First-principles data

K2Y4Cu4Se9 (C2/m) | r2SCAN+rVV10 | rigidity modulus 31 GPa | Young's modulus 78 GPa
Mo$_{4}$TaW$_{4}$ (I4/mmm, No. 139) | r2SCAN | rigidity modulus 136 GPa | Young's modulus 353 GPa
O$_{16}$PtSi$_{7}$ (C2, No. 5) | r2SCAN | rigidity modulus 35 GPa | Young's modulus 82 GPa
L10 NiPt (P4/mmm, No. 123) | r2SCAN | rigidity modulus 100 GPa | Young's modulus 263 GPa